| Formula | Space group | System | Functional | Remark | Result |
|---|---|---|---|---|---|
| AgMgRbTe2 | - | (100) thin film, ~9 Å thick, outermost Te replaced by Se | N12-SX | - | calculated min. direct gap 2.023 eV |
| Al2GaV5 | I4/mmm | (100) slab, d_slab = 9.1 Å | HISS | doubtful: it includes the strain energy of another functional's geometry | E_surf 2.24 J/m2 |
| CdK2SiTe4 | I-42m | (100) slab, d_slab = 12.7 Å | DFT-HSE06 | - | E_surf 0.16 J/m2 |
| MoCrY2CSi2 | Cm | (010) slab, d_slab = 9.3 Å | optPBE-vdW | - | near-Fermi-level density of states (DOS, window half-width ≈ 0.2 eV) 0.574 states/eV per atom |
| Zr6C2O | Pnnm | (010) slab, d_slab = 5.6 Å | DFT-HSE06 | - | near-Fermi-level density of states (DOS, window half-width ≈ 0.2 eV) 0.729 states/eV per atom |
| TaCaSrBaO6 | Cm | - | DFT-r2SCAN | - | volume per atom 14.9 Å³/atom |
| ZnCdS2 | P-4m2 | (100) slab, d_slab = 9.8 Å | DFT-HSE06 | - | ionization potential 6.56 eV |
| BeTlBr3 | C2/m | - | r2SCAN+rVV10 | - | volume per atom 28.1 Å³/atom |
| SrP4 | P21/c | neutral V(P) (4-fold site), 30 atoms per supercell | DFT-HSE06 | - | calculated energy of the lowest unoccupied state relative to the highest occupied state 0.474 eV; net magnetic moment of the simulation cell (spin only) 1 μB; maximum site-projected spin moment 0.264 μB |
| Zn2La2SiGe | C2/m | - | DFT-HSE06 | - | ΔHf -0.75 eV atom⁻¹ |
| Pd2LaBaSb2 | P-3m1 | neutral Pd(La), pure-element reservoirs, 24-atom supercell | PET-OMat-S (machine-learned potential) | - | defect formation enthalpy ΔHf 3.90 eV |
| Ti3Ir2Ge3 | P-62m | neutral Ge vacancy, 24-atom cell | DFT-HSE06 | doubtful: the average over energy may be far from the value at the Fermi level itself, and can even change the other way | near-Fermi-level density of states (DOS, window half-width ≈ 0.4 eV) 0.486 states/eV per atom |